Relaxed structures from a DFT study of interstitial O near the interface of amorphous HfO2 on amorphous In2O3

They can include metastable forms and reference structures, such as a clean host or a free molecule. Learned potentials proposed many of the starting structures, and made any amorphous part.

A periodic cell (Hf40In52O159, charge -2), relaxed in r2SCAN:
251
Lattice="11 0 0 0 11 0 0 0 26.2338" pbc="T T T"
O 10.895 9.492 0.024
Hf 7.721 8.143 0.199
Hf 5.544 5.495 0.298
O 9.532 7.159 0.284
O 5.852 9.478 0.263
O 10.972 4.582 0.412
In 9.844 0.224 0.642
O 1.08 0.84 0.569
In 1.794 5.7 0.586
O 3.869 6.467 0.57
O 7.737 0.86 0.762
O 2.714 3.675 1.005
O 2.805 9.673 1.127
In 5.732 0.35 1.394
In 0.756 2.914 1.407
In 4.345 8.305 1.436
O 3.785 1.274 1.605
O 6.485 7.231 1.662
O 8.667 9.342 1.671
O 9.902 1.986 1.887
In 10.711 8.326 1.901
In 7.924 2.872 2.032
O 5.579 4.623 2.087
O 1.492 7.252 2.097
In 2.121 0.154 2.444
O 6.098 2.028 2.643
In 4.191 3.085 2.687
O 1.009 4.756 2.88
O 8.254 4.737 3.001
O 0.194 10.192 3.063
O 5.621 10.163 3.221
O 1.366 1.956 3.284
In 7.479 9.162 3.328
In 6.499 5.94 3.442
O 4.254 7.504 3.415
In 10.149 5.342 3.605
O 10.01 7.46 3.742
In 2.361 6.449 3.788
In 10.281 1.432 3.908
O 8.24 2.003 4.09
O 3.5 4.521 4.167
O 7.155 7.569 4.514
O 2.68 10.564 4.489
In 6.334 0.945 4.572
O 4.344 2.006 4.641
In 1.569 3.613 4.646
O 10.424 3.424 4.742
In 4.235 9.052 4.864
O 7.895 10.431 4.924
In 0.795 9.603 5.034
O 2.237 8.056 5.28
O 6.418 5.003 5.407
In 8.293 3.576 5.519
O 1.257 5.596 5.54
O 10.706 0.474 5.68
O 9.225 5.486 5.657
In 8.957 7.514 5.665
In 4.796 3.717 5.811
In 3.202 0.875 6.125
O 6.682 2.376 6.227
O 5.093 10.684 6.153
O 1.827 2.555 6.411
O 10.366 8.9 6.454
O 4.616 7.921 6.653
In 8.986 10.551 6.654
In 10.75 4.934 7.012
In 2.625 6.726 6.974
O 4.182 5.203 7.215
In 6.021 6.344 7.158
O 7.579 7.9 7.189
O 9.608 3.103 7.391
In 0.327 1.6 7.518
O 4.201 2.345 7.459
O 1.883 10.899 7.571
In 5.993 1.385 7.907
In 5.716 9.33 7.913
O 1.58 5.019 8.092
O 7.398 10.776 8.07
O 10.073 6.473 8.265
O 10.122 0.122 8.37
O 1.694 7.689 8.538
In 2.974 3.618 8.556
O 7.282 5.149 8.583
In 0.386 9.28 8.555
O 4.708 10.963 9.002
In 8.27 7.177 9.097
O 5.949 7.634 9.129
O 1.51 2.171 9.332
In 8.684 3.505 9.327
In 2.668 0.359 9.585
O 6.609 2.397 9.627
O 9.562 8.868 9.624
In 0.713 6.062 9.678
O 10.476 4.344 9.879
In 8.616 10.835 9.957
O 4.059 4.237 10.162
In 6.049 4.515 10.205
O 1.393 9.956 10.364
O 9.316 1.851 10.591
O 6.63 9.988 10.839
In 5.57 0.81 10.922
In 0.346 2.907 11.076
O 7.946 7.344 11.191
O 3.588 7.427 11.223
In 5.687 8.036 11.219
O 3.59 1.152 11.324
O 7.853 4.331 11.299
O 0.45 7.14 11.393
O 1.669 4.75 11.48
O 5.733 5.929 11.747
In 9.747 8.33 11.767
In 2.022 8.599 11.845
O 9.082 10.335 11.93
In 3.652 5.411 11.977
In 8.284 2.648 12.429
O 6.803 1.179 12.485
O 0.954 1.627 12.689
O 10.23 3.74 12.833
In 7.643 5.947 12.792
In 0.234 5.548 12.92
In 3.01 2.235 13.072
O 4.452 3.676 13.084
O 0.364 9.12 13.118
In 7.328 10.261 13.244
In 10.52 0.025 13.31
O 5.944 8.657 13.308
O 9.503 6.869 13.392
O 3.19 9.003 13.546
O 9.29 1.652 13.985
O 7.181 3.481 14.173
O 1.595 3.916 14.186
O 3.925 6.02 14.161
O 3.67 0.944 14.546
O 9.233 9.9 14.498
Hf 0.095 2.678 14.615
O 6.623 6.012 14.589
O 0.754 6.446 14.707
In 2.209 10.346 14.742
Hf 5.381 4.282 14.826
Hf 4.536 7.971 14.757
O 6.908 0.301 15.131
O 0.609 0.639 15.126
Hf 10.245 8.018 15.129
O 8.133 8.206 15.41
Hf 2.353 5.486 15.522
Hf 7.932 2.178 15.606
O 9.647 3.645 15.645
O 1.075 8.847 15.723
O 3.539 3.817 15.936
O 3.762 9.752 16.1
Hf 4.896 0.566 16.169
O 5.876 2.538 16.239
O 3.194 7.156 16.292
O 5.729 8.114 16.301
Hf 8.146 10.007 16.431
O 9.474 6.429 16.48
Hf 7.18 6.855 16.507
O 9.173 0.845 16.562
O 0.824 2.512 16.655
O 5.71 5.238 16.703
O 10.05 9.415 16.989
Hf 2.223 8.56 17.336
Hf 0.075 0.758 17.369
Hf 9.425 4.666 17.352
O 1.721 5.053 17.407
O 6.252 10.634 17.408
O 8.02 3.15 17.482
O 3.644 1.151 17.606
Hf 2.562 3.113 17.651
O 1.498 10.422 17.918
Hf 6.242 3.922 18.007
O 7.854 8.321 17.966
O 0.685 7.509 18.226
O 7.655 5.548 18.281
O 4.39 3.4 18.579
Hf 9.893 8.573 18.82
O 8.447 10.432 18.824
O 10.63 4.424 18.88
O 1.515 1.667 18.972
O 10.103 1.527 19.061
Hf 6.572 9.661 19.089
O 3.158 8.997 19.22
Hf 2.912 0.135 19.352
Hf 1.219 5.817 19.391
O 5.835 7.834 19.484
O 2.126 3.876 19.674
O 3.19 6.169 19.653
O 9.15 7.062 19.943
O 4.956 10.756 19.857
O 6.131 4.448 20.105
Hf 0.258 2.895 20.154
Hf 7.172 6.38 20.192
O 10.468 9.833 20.283
Hf 8.938 0.578 20.428
Hf 4.077 3.697 20.53
Hf 4.031 7.633 20.53
O 7.205 1.786 20.609
O 0.584 7.362 20.746
O 3.662 1.704 20.809
O 7.15 10.23 21.074
O 1.936 10.728 21.223
O 0.292 4.877 21.258
O 9.59 2.46 21.36
O 8.398 5.119 21.366
Hf 5.595 0.77 21.483
O 5.491 6.574 21.565
Hf 0.854 9.073 21.739
Hf 7.434 3.463 21.854
Hf 9.924 6.486 21.859
O 1.094 2.434 22.035
O 3.184 4.702 22.042
O 7.808 7.601 21.977
O 2.832 8.032 22.102
O 5.365 2.844 22.167
O 9.331 0.088 22.385
O 10.031 8.486 22.665
O 4.29 10.899 22.729
Hf 2.487 1.031 22.821
Hf 8.046 9.53 22.876
Hf 1.322 4.413 23.067
Hf 10.246 1.744 23.285
O 6.484 4.72 23.289
O 0.63 6.412 23.305
Hf 6.539 6.749 23.367
O 8.223 2.724 23.52
O 6.817 0.266 23.576
Hf 4.456 4.363 23.638
O 6.183 8.775 23.679
O 0.833 0.551 23.834
O 2.995 2.79 23.848
O 1.178 9.002 23.831
O 9.167 6.263 23.911
O 10.753 3.606 24.042
Hf 2.661 7.279 24.039
O 4.611 6.385 24.06
Hf 5.061 10.281 24.537
O 2.507 5.205 24.561
Hf 10.49 7.843 24.693
O 8.608 9.004 24.806
O 3.161 0.391 24.868
O 3.554 8.884 24.936
O 9.383 1.086 25.035
Hf 7.452 1.718 25.1
In 9.387 4.712 25.315
O 4.962 3.859 25.548
O 6.916 6.538 25.451
O 5.49 1.119 25.593
O 1.307 7.392 25.64
Hf 1.803 10.052 25.555
In 3.532 2.213 25.887
O 7.846 3.562 26.183

A periodic cell (Hf40In52O159, charge +2), relaxed in r2SCAN:
251
Lattice="11 0 0 0 11 0 0 0 26.2338" pbc="T T T"
O 10.88 9.493 0.022
Hf 7.711 8.155 0.242
O 5.841 9.477 0.246
Hf 5.523 5.513 0.32
O 9.517 7.165 0.29
O 10.976 4.569 0.423
O 3.842 6.485 0.55
In 9.829 0.236 0.625
O 1.074 0.829 0.558
O 7.732 0.868 0.73
In 1.769 5.71 0.67
O 2.721 3.687 0.99
O 2.803 9.679 1.133
In 5.735 0.349 1.383
In 0.768 2.899 1.4
In 4.338 8.31 1.455
O 3.786 1.276 1.584
O 6.469 7.223 1.665
O 8.66 9.352 1.688
O 9.914 1.981 1.875
In 10.703 8.353 1.932
In 7.94 2.861 2.034
O 5.564 4.629 2.088
O 1.49 7.293 2.131
In 2.138 0.156 2.464
O 6.103 2.031 2.626
In 4.189 3.076 2.688
O 1.022 4.781 2.882
O 8.238 4.697 3.084
O 0.196 10.211 3.088
O 5.624 10.154 3.208
O 1.38 1.961 3.281
O 4.252 7.489 3.424
In 7.483 9.157 3.356
In 6.473 5.942 3.454
In 10.152 5.348 3.61
In 2.358 6.451 3.818
O 9.99 7.465 3.755
In 10.302 1.405 3.899
O 8.262 1.951 4.061
O 3.499 4.506 4.175
In 6.343 0.935 4.54
O 7.137 7.562 4.538
O 2.686 10.544 4.495
O 4.345 1.982 4.629
O 10.431 3.418 4.736
In 1.574 3.606 4.653
In 4.237 9.036 4.867
O 7.881 10.406 4.96
In 0.799 9.588 5.055
O 2.236 8.046 5.325
In 8.289 3.582 5.432
O 6.401 4.996 5.402
O 1.268 5.583 5.566
O 10.721 0.463 5.696
O 9.223 5.481 5.68
In 8.944 7.511 5.676
In 4.794 3.695 5.798
In 3.206 0.861 6.113
O 6.699 2.381 6.179
O 5.109 10.673 6.156
O 1.839 2.552 6.44
O 10.366 8.879 6.49
O 4.621 7.889 6.648
In 9.004 10.556 6.66
In 10.754 4.907 7
In 2.621 6.714 7.012
In 6.018 6.31 7.114
O 4.176 5.171 7.237
O 7.561 7.867 7.229
O 4.225 2.307 7.449
O 9.644 3.065 7.403
In 0.336 1.564 7.524
O 1.889 10.854 7.573
In 6.022 1.33 7.814
In 5.744 9.301 7.86
O 1.565 5.003 8.126
O 7.424 10.742 8.084
O 10.105 6.474 8.276
O 10.146 0.068 8.407
In 2.967 3.583 8.495
O 7.29 5.154 8.574
In 0.364 9.215 8.566
O 1.75 7.673 8.655
O 4.736 10.928 8.982
In 8.288 7.117 9.09
O 5.866 7.631 9.144
In 8.692 3.442 9.294
O 1.535 2.124 9.353
In 2.681 0.284 9.542
O 6.651 2.384 9.54
In 0.678 6.028 9.7
O 9.558 8.822 9.723
O 10.437 4.323 9.93
In 8.654 10.783 9.989
In 6.055 4.489 10.149
O 4.065 4.142 10.153
O 1.342 9.959 10.422
O 9.346 1.776 10.636
In 5.615 0.864 10.787
O 6.705 10.058 10.867
In 0.381 2.876 11.047
O 7.891 7.249 11.203
In 5.789 7.989 11.163
O 3.631 0.989 11.302
O 7.843 4.274 11.266
O 0.433 7.113 11.444
O 1.653 4.72 11.482
O 5.713 5.844 11.769
In 9.641 8.237 11.829
In 3.64 5.252 11.943
O 3.67 7.456 11.911
In 1.901 8.607 11.874
O 9.007 10.288 12.099
In 8.32 2.628 12.391
O 6.663 1.346 12.502
O 1.006 1.608 12.729
O 10.258 3.674 12.834
In 7.618 5.79 12.837
In 3.116 2.041 12.989
In 0.233 5.507 12.951
O 4.47 3.542 13.103
O 5.856 8.771 13.15
In 10.554 0.026 13.247
O 0.167 9.007 13.249
In 7.127 10.411 13.15
O 9.463 6.726 13.413
O 2.953 9.193 13.593
O 9.278 1.633 13.997
O 3.853 5.841 14.09
Hf 4.354 7.876 14.134
O 7.274 3.81 14.199
O 1.535 4.046 14.234
Hf 0.142 2.689 14.585
O 6.388 6.456 14.563
O 3.649 0.969 14.665
O 8.312 8.932 14.662
Hf 5.298 4.317 14.797
O 0.746 6.48 14.787
O 9.378 9.952 14.849
In 2.202 10.473 14.971
O 7.028 0.388 15.136
O 0.497 0.62 15.14
Hf 10.391 7.984 15.142
Hf 2.375 5.498 15.541
O 4.875 9.513 15.508
Hf 8 2.278 15.574
O 9.717 3.648 15.672
O 1.082 8.912 15.816
O 3.584 3.84 15.928
O 5.927 2.632 16.14
O 3.317 7.322 16.056
Hf 5.036 0.678 16.184
O 9.104 6.414 16.179
Hf 7.138 6.8 16.429
O 3.808 9.876 16.462
O 0.956 2.544 16.593
Hf 8.171 10.183 16.586
O 9.226 0.937 16.668
O 5.708 5.327 16.678
O 9.744 8.853 17.014
O 6.958 8.566 17.216
Hf 9.39 4.734 17.316
Hf 0.164 0.916 17.441
O 1.849 5.108 17.432
Hf 2.271 8.462 17.383
O 8.041 3.241 17.475
O 6.388 0.054 17.568
O 3.652 1.195 17.621
Hf 2.635 3.124 17.676
O 1.4 10.361 17.933
Hf 6.269 4.01 18.025
O 0.737 7.402 18.137
O 7.631 5.67 18.222
O 4.453 3.445 18.568
O 10.652 4.468 18.781
O 8.516 10.165 18.785
O 1.506 1.694 18.955
Hf 10.183 8.604 19.002
O 10.083 1.568 19.064
Hf 6.503 9.717 19.073
O 3.164 9.034 19.179
Hf 2.929 0.149 19.374
Hf 1.276 5.804 19.406
O 5.859 7.873 19.446
O 3.197 6.301 19.608
O 2.172 3.886 19.659
O 8.97 7.324 19.811
O 4.944 10.704 19.922
O 6.165 4.493 20.091
Hf 0.242 2.946 20.161
Hf 7.126 6.435 20.275
Hf 8.941 0.558 20.425
O 10.538 10.013 20.376
Hf 4.13 3.661 20.549
O 7.216 1.795 20.58
O 0.439 7.516 20.605
Hf 4.042 7.716 20.562
O 3.684 1.699 20.78
O 7.202 10.227 21.01
O 0.318 4.941 21.179
O 8.487 5.144 21.248
O 1.982 10.737 21.212
O 9.585 2.482 21.342
Hf 5.65 0.773 21.553
O 5.473 6.673 21.56
Hf 7.492 3.49 21.815
Hf 0.883 9.137 21.829
Hf 9.904 6.55 21.881
O 1.11 2.481 21.987
O 3.225 4.718 21.983
O 7.83 7.56 22.014
O 5.404 2.844 22.149
O 2.764 8.052 22.08
O 9.268 0.149 22.382
O 10.015 8.543 22.675
O 4.265 10.92 22.726
Hf 2.497 1.071 22.819
Hf 8.036 9.561 22.889
Hf 1.34 4.447 23.029
O 6.49 4.793 23.165
O 0.649 6.466 23.194
Hf 10.237 1.78 23.284
Hf 6.516 6.799 23.434
O 6.779 0.316 23.486
O 8.219 2.779 23.509
Hf 4.465 4.398 23.621
O 6.152 8.832 23.609
O 0.811 0.552 23.747
O 3.016 2.821 23.813
O 9.214 6.272 23.906
O 1.168 9.013 23.883
O 10.771 3.649 24
O 4.601 6.42 24.047
Hf 2.633 7.292 24.068
O 2.519 5.219 24.493
Hf 5.03 10.296 24.538
Hf 10.468 7.874 24.728
O 8.557 9.004 24.806
O 3.135 0.432 24.858
O 3.535 8.91 24.936
O 9.372 1.11 25.01
Hf 7.443 1.771 25.102
In 9.41 4.727 25.327
O 5.001 3.881 25.51
O 6.911 6.545 25.457
O 5.494 1.125 25.566
O 1.262 7.318 25.631
Hf 1.802 10.096 25.598
In 3.558 2.245 25.876
O 7.864 3.57 26.181

A periodic cell (Hf40In52O159, charge +2), relaxed in r2SCAN:
251
Lattice="11 0 0 0 11 0 0 0 26.2338" pbc="T T T"
O 10.875 9.5 0.022
Hf 7.708 8.158 0.238
Hf 5.566 5.505 0.341
O 9.514 7.156 0.273
O 5.84 9.476 0.251
O 10.99 4.58 0.427
O 3.877 6.474 0.534
In 9.827 0.245 0.633
O 1.069 0.834 0.567
In 1.795 5.711 0.635
O 7.73 0.884 0.739
O 2.727 3.692 0.995
O 2.802 9.684 1.129
In 5.735 0.351 1.394
In 0.772 2.911 1.414
In 4.329 8.304 1.443
O 3.787 1.28 1.592
O 6.494 7.2 1.655
O 8.666 9.352 1.679
O 9.914 1.991 1.885
In 10.718 8.347 1.926
In 7.938 2.868 2.049
O 5.576 4.618 2.106
O 1.508 7.281 2.11
In 2.138 0.158 2.466
O 6.106 2.026 2.64
In 4.194 3.073 2.701
O 1.029 4.772 2.891
O 8.249 4.712 3.061
O 0.204 10.2 3.082
O 5.633 10.152 3.21
O 1.382 1.959 3.288
O 4.261 7.486 3.408
In 7.494 9.163 3.35
In 6.487 5.937 3.464
In 10.158 5.34 3.608
O 10.003 7.459 3.744
In 2.365 6.444 3.807
In 10.302 1.415 3.908
O 8.264 1.967 4.078
O 3.509 4.504 4.182
O 7.144 7.569 4.529
O 2.696 10.54 4.488
In 6.348 0.933 4.554
O 4.35 1.98 4.638
In 1.585 3.603 4.66
O 10.44 3.419 4.753
In 4.245 9.028 4.859
In 0.81 9.585 5.05
O 7.898 10.412 4.951
O 2.245 8.04 5.312
O 6.412 4.988 5.409
In 8.296 3.575 5.47
O 1.281 5.583 5.564
O 10.727 0.457 5.69
O 9.227 5.481 5.672
In 8.952 7.508 5.662
In 4.803 3.686 5.811
In 3.213 0.851 6.11
O 6.699 2.372 6.2
O 5.12 10.663 6.151
O 1.845 2.547 6.445
O 10.376 8.87 6.479
O 4.626 7.877 6.634
In 9.011 10.544 6.658
In 10.764 4.903 6.986
In 2.629 6.701 7.005
In 6.018 6.301 7.126
O 4.181 5.157 7.244
O 7.571 7.859 7.214
O 9.645 3.066 7.403
In 0.34 1.558 7.523
O 4.224 2.289 7.459
O 1.897 10.846 7.555
In 6.021 1.315 7.833
In 5.752 9.284 7.853
O 1.561 4.984 8.123
O 7.432 10.729 8.086
O 10.114 6.449 8.275
O 10.157 0.059 8.393
In 2.953 3.56 8.496
In 0.374 9.193 8.548
O 7.295 5.122 8.569
O 1.757 7.646 8.648
O 4.744 10.896 8.979
In 8.298 7.105 9.07
O 5.873 7.603 9.121
In 8.699 3.445 9.296
O 1.523 2.107 9.361
In 2.688 0.275 9.524
O 6.637 2.347 9.566
In 0.685 6.005 9.707
O 9.565 8.809 9.689
O 10.436 4.317 9.969
In 8.671 10.779 9.97
In 6.03 4.441 10.12
O 4.036 4.128 10.153
O 1.361 9.933 10.374
O 9.336 1.786 10.609
In 5.622 0.779 10.809
O 6.702 9.974 10.878
In 0.359 2.841 11.074
O 7.922 7.233 11.17
In 5.803 7.976 11.155
O 3.633 0.955 11.293
O 7.816 4.233 11.266
O 0.434 7.118 11.443
O 1.651 4.727 11.497
O 5.708 5.843 11.693
In 9.659 8.258 11.804
In 3.642 5.273 11.937
O 3.688 7.482 11.923
In 1.903 8.62 11.851
O 9.047 10.298 12.029
In 8.3 2.577 12.383
O 6.697 1.24 12.497
In 7.636 5.776 12.744
O 0.995 1.614 12.777
In 3.092 2.047 12.945
O 10.222 3.689 12.852
In 0.218 5.519 12.952
O 4.45 3.548 13.075
O 5.96 8.668 13.228
In 7.223 10.338 13.217
O 0.205 9.011 13.268
O 9.424 6.796 13.426
O 2.981 9.238 13.542
In 10.373 10.905 13.504
O 9.263 1.614 14.006
O 3.867 5.869 14.094
Hf 4.334 7.917 14.139
O 7.242 3.625 14.184
O 1.506 4.081 14.248
O 6.453 6.144 14.485
Hf 0.143 2.694 14.567
O 8.973 9.594 14.639
O 3.624 1.018 14.655
Hf 5.3 4.258 14.775
O 0.761 6.516 14.75
In 2.165 10.501 14.882
O 6.979 0.417 15.145
Hf 10.375 8.003 15.129
O 0.487 0.633 15.198
Hf 2.376 5.519 15.526
O 4.742 9.581 15.538
Hf 7.961 2.259 15.573
O 9.694 3.609 15.673
O 6.934 8.593 15.839
O 1.031 8.963 15.816
O 3.559 3.845 15.923
O 3.292 7.368 16.043
Hf 4.986 0.685 16.175
O 5.898 2.615 16.198
O 9.144 6.342 16.162
Hf 7.167 6.622 16.322
O 3.639 9.96 16.431
O 9.247 0.862 16.611
O 0.948 2.572 16.602
Hf 8.173 10.185 16.554
O 5.692 5.263 16.674
O 9.665 8.816 16.986
Hf 9.405 4.677 17.327
O 6.682 8.365 17.311
Hf 0.166 0.933 17.446
O 1.843 5.141 17.427
Hf 2.242 8.498 17.375
O 8.042 3.186 17.492
O 6.353 10.953 17.526
O 3.64 1.216 17.653
Hf 2.626 3.157 17.67
Hf 6.27 3.969 18.04
O 1.327 10.355 18.003
O 0.714 7.425 18.131
O 7.643 5.62 18.215
O 4.438 3.463 18.583
O 10.663 4.47 18.797
O 8.489 10.153 18.779
O 1.496 1.717 18.968
Hf 10.17 8.622 18.993
O 10.061 1.589 19.05
O 3.203 9.07 19.148
Hf 6.475 9.791 19.142
Hf 2.914 0.182 19.388
Hf 1.268 5.828 19.401
O 5.911 7.93 19.475
O 3.188 6.334 19.598
O 2.165 3.916 19.664
O 8.982 7.317 19.797
O 4.933 10.767 19.965
O 6.164 4.494 20.101
Hf 0.241 2.961 20.17
Hf 7.139 6.432 20.254
Hf 8.943 0.58 20.438
O 10.503 10.026 20.385
O 7.205 1.82 20.579
Hf 4.112 3.684 20.558
O 0.435 7.543 20.599
Hf 4.042 7.742 20.551
O 3.656 1.733 20.814
O 7.203 10.278 21.038
O 0.31 4.961 21.186
O 1.961 10.761 21.218
O 9.581 2.491 21.344
O 8.486 5.161 21.253
O 5.471 6.679 21.525
Hf 5.647 0.819 21.605
Hf 7.485 3.513 21.819
Hf 0.872 9.158 21.826
Hf 9.904 6.567 21.881
O 1.099 2.506 22.002
O 3.212 4.743 21.993
O 7.826 7.581 22.004
O 2.765 8.084 22.059
O 5.396 2.868 22.17
O 9.267 0.172 22.398
O 10.01 8.561 22.678
O 4.252 10.937 22.74
Hf 2.486 1.093 22.831
Hf 8.041 9.578 22.9
Hf 1.332 4.467 23.036
O 6.482 4.817 23.165
O 0.664 6.498 23.183
Hf 10.229 1.808 23.299
Hf 6.492 6.824 23.408
O 6.769 0.344 23.5
O 8.207 2.792 23.511
Hf 4.457 4.42 23.629
O 6.151 8.859 23.602
O 0.802 0.584 23.768
O 3.01 2.841 23.822
O 9.234 6.291 23.901
O 1.168 9.042 23.874
O 10.756 3.682 24.005
O 4.576 6.452 23.994
Hf 2.627 7.315 24.049
O 2.51 5.24 24.51
Hf 5.024 10.311 24.549
Hf 10.471 7.893 24.724
O 8.56 9.026 24.811
O 3.131 0.449 24.869
O 3.532 8.924 24.932
O 9.366 1.143 25.027
Hf 7.437 1.801 25.117
In 9.411 4.771 25.355
O 6.9 6.566 25.43
O 5.008 3.895 25.509
O 5.492 1.137 25.582
O 1.267 7.344 25.625
Hf 1.797 10.11 25.602
In 3.562 2.258 25.884
O 7.851 3.608 26.193

A periodic cell (Hf40In52O159, charge -1, net moment 1 μB), relaxed in r2SCAN:
251
Lattice="11 0 0 0 11 0 0 0 26.2338" pbc="T T T"
O 10.886 9.497 0.018
Hf 7.723 8.146 0.22
Hf 5.611 5.457 0.344
O 9.528 7.166 0.288
O 5.829 9.463 0.272
O 10.985 4.581 0.419
In 1.819 5.695 0.538
O 3.92 6.428 0.537
In 9.833 0.235 0.622
O 1.069 0.835 0.568
O 7.726 0.877 0.744
O 2.72 3.677 1
O 2.79 9.665 1.11
In 5.725 0.337 1.395
In 0.761 2.916 1.424
In 4.315 8.279 1.402
O 3.775 1.265 1.6
O 6.534 7.177 1.664
O 8.668 9.361 1.671
O 9.907 1.981 1.883
In 10.726 8.321 1.9
In 7.926 2.852 2.047
O 5.585 4.595 2.127
O 1.509 7.227 2.07
In 2.119 0.139 2.445
O 6.094 2.01 2.641
In 4.18 3.061 2.701
O 1.013 4.736 2.9
O 8.248 4.689 3.084
O 0.209 10.167 3.087
O 5.639 10.15 3.225
O 1.371 1.939 3.293
In 7.501 9.152 3.337
O 4.262 7.484 3.381
In 6.494 5.935 3.465
In 10.159 5.328 3.62
O 9.991 7.442 3.723
In 2.362 6.421 3.776
In 10.29 1.392 3.905
O 8.253 1.947 4.07
O 3.491 4.507 4.179
O 7.142 7.57 4.53
O 2.7 10.537 4.483
In 6.343 0.921 4.553
O 4.337 1.992 4.637
O 10.418 3.394 4.741
In 1.562 3.592 4.669
In 4.253 9.027 4.838
O 7.911 10.398 4.944
In 0.823 9.586 5.069
O 2.255 8.021 5.272
O 6.412 4.998 5.412
In 8.301 3.565 5.467
O 1.241 5.577 5.554
O 10.711 0.443 5.692
O 9.235 5.476 5.682
In 8.956 7.504 5.655
In 4.796 3.704 5.809
In 3.21 0.852 6.116
O 5.122 10.682 6.131
O 6.688 2.38 6.178
O 1.827 2.524 6.431
O 10.381 8.856 6.475
O 4.639 7.905 6.628
In 9.001 10.517 6.674
In 10.743 4.909 7.037
In 2.621 6.692 6.976
In 6.031 6.324 7.135
O 4.185 5.187 7.229
O 7.605 7.878 7.209
O 4.22 2.319 7.442
O 9.617 3.06 7.39
In 0.328 1.544 7.527
O 1.891 10.837 7.541
In 6.018 1.335 7.819
In 5.752 9.31 7.86
O 1.581 4.972 8.102
O 7.418 10.745 8.071
O 10.08 6.431 8.344
O 10.137 0.052 8.407
In 2.963 3.553 8.543
O 7.284 5.142 8.565
O 1.688 7.636 8.556
In 0.351 9.199 8.587
O 4.717 10.927 8.943
In 8.262 7.131 9.124
O 5.946 7.629 9.108
O 1.523 2.082 9.332
In 8.696 3.448 9.312
In 2.674 0.253 9.547
O 6.637 2.387 9.53
In 0.727 5.986 9.712
O 9.541 8.842 9.738
O 10.503 4.229 9.898
In 8.627 10.773 10.041
O 4.069 4.113 10.168
In 6.051 4.484 10.157
O 1.374 9.897 10.386
O 9.301 1.75 10.613
In 5.583 0.883 10.779
O 6.657 10.069 10.822
In 0.369 2.765 11.081
In 5.669 7.973 11.148
O 7.854 4.274 11.249
O 7.875 7.273 11.22
O 3.558 7.388 11.214
O 3.609 1.057 11.27
O 1.669 4.696 11.444
O 0.415 7.097 11.419
O 5.712 5.859 11.73
In 9.657 8.238 11.845
In 3.634 5.359 11.925
In 1.959 8.537 11.857
O 8.92 10.231 12.194
In 8.311 2.613 12.395
O 6.648 1.341 12.477
O 1.048 1.631 12.761
O 10.232 3.627 12.811
In 7.591 5.811 12.85
In 0.224 5.431 12.871
In 3.079 2.155 12.981
O 4.465 3.634 13.096
O 5.816 8.73 13.124
In 7.013 10.395 13.161
O 0.215 8.99 13.274
O 9.475 6.72 13.376
O 3.104 8.912 13.56
In 10.163 10.721 13.787
O 9.254 1.607 14.004
O 7.269 3.769 14.132
O 3.83 5.986 14.067
O 1.559 3.974 14.215
O 3.65 0.905 14.523
O 6.311 6.27 14.533
Hf 0.171 2.61 14.582
O 0.793 6.393 14.631
Hf 4.608 7.928 14.615
In 2.184 10.32 14.726
Hf 5.324 4.355 14.789
O 8.967 9.305 14.938
O 6.948 0.386 15.12
O 0.524 0.51 15.157
Hf 10.409 7.751 15.174
Hf 2.392 5.487 15.512
Hf 7.97 2.343 15.575
O 9.756 3.694 15.633
O 8.763 6.347 15.832
O 6.099 8.514 15.844
O 1.067 8.773 15.819
O 3.572 3.848 15.906
Hf 4.91 0.633 16.137
O 3.803 9.786 16.055
O 5.92 2.644 16.164
O 3.396 7.164 16.251
O 9.157 1.006 16.544
Hf 6.996 6.939 16.544
O 0.956 2.437 16.561
Hf 8.136 10.229 16.626
O 5.669 5.351 16.73
Hf 9.425 4.864 17.232
O 10.32 6.889 17.184
Hf 2.475 8.649 17.289
O 10.139 9.854 17.334
O 8.056 3.32 17.432
O 1.775 5.081 17.398
O 6.154 10.671 17.416
Hf 0.108 0.732 17.458
O 3.695 1.224 17.593
Hf 2.575 3.109 17.637
O 7.97 8.435 17.728
O 1.667 10.47 17.88
Hf 6.267 4.018 18.017
O 7.654 5.676 18.269
O 1.037 7.628 18.339
O 4.42 3.459 18.555
O 10.622 4.463 18.784
Hf 10.131 8.478 18.798
O 8.21 10.674 18.811
O 1.503 1.686 18.962
O 10.092 1.556 19.07
Hf 6.491 9.732 19.133
O 3.359 9.069 19.16
O 5.883 7.815 19.311
Hf 2.955 0.195 19.37
Hf 1.265 5.805 19.36
O 2.133 3.879 19.648
O 3.237 6.157 19.664
O 4.988 10.871 19.892
O 9.051 7.226 19.958
Hf 0.222 2.951 20.126
O 6.15 4.487 20.101
Hf 7.175 6.426 20.222
O 10.441 9.883 20.258
Hf 8.926 0.604 20.424
Hf 4.087 3.729 20.515
Hf 4.045 7.658 20.501
O 7.204 1.825 20.656
O 0.471 7.427 20.658
O 3.649 1.759 20.829
O 7.125 10.217 21.106
O 0.302 4.918 21.199
O 1.939 10.744 21.186
O 8.448 5.137 21.309
O 9.578 2.502 21.36
O 5.505 6.702 21.513
Hf 5.625 0.826 21.568
Hf 0.82 9.12 21.723
Hf 9.903 6.534 21.846
Hf 7.455 3.511 21.857
O 1.081 2.472 22.001
O 3.189 4.728 22.017
O 7.813 7.591 22.044
O 2.775 8.063 22.011
O 5.369 2.888 22.184
O 9.309 0.124 22.395
O 10.013 8.529 22.666
O 4.258 10.922 22.731
Hf 2.473 1.071 22.803
Hf 8.048 9.557 22.885
Hf 1.319 4.439 23.027
O 6.464 4.805 23.224
O 0.665 6.462 23.215
Hf 10.235 1.782 23.278
Hf 6.474 6.821 23.394
O 6.782 0.344 23.549
O 8.218 2.805 23.548
Hf 4.443 4.395 23.629
O 6.165 8.846 23.67
O 0.814 0.582 23.8
O 2.991 2.816 23.831
O 1.165 9.036 23.81
O 9.239 6.273 23.927
O 10.766 3.642 24.025
O 4.545 6.442 23.951
Hf 2.619 7.309 23.979
O 2.491 5.228 24.535
Hf 5.026 10.31 24.541
Hf 10.477 7.868 24.692
O 8.589 9.02 24.817
O 3.135 0.424 24.865
O 3.53 8.905 24.905
O 9.364 1.131 25.029
Hf 7.431 1.763 25.105
In 9.402 4.718 25.325
O 6.889 6.566 25.431
O 4.981 3.877 25.523
Hf 1.79 10.072 25.549
O 5.477 1.129 25.602
O 1.296 7.392 25.608
In 3.533 2.232 25.882
O 7.815 3.618 26.212
